Formula & Case & Method & Remark & Ir 4f7/2 BE (vs. E$_{F}$, one-point calibration to experiment) [eV] & Ir 4f7/2 binding energy shift relative to the substrate peak [eV] & Ir 4f7/2 XPS shift due to initial-state effects, measured from the substrate's own peak [eV] & Ir 4f7/2 core-level shift from the substrate line (final-state part only) [eV] \\
\hline
0.25 ML O(fcc)/Ir(111)-(2×2) & surface Ir atom (bonded to 9 Ir, and to C of the adsorbate; 1.2 Å below the adsorbate-free surface's top heavy atom; one of 2 alike) beside intact adsorbed C2H2, adsorption density 0.98 nm⁻² & r²SCAN ΔSCF on r²SCAN+rVV10 geometries & a bond of the surface opens & 60.42 & -0.39 & -0.47 & 0.08 \\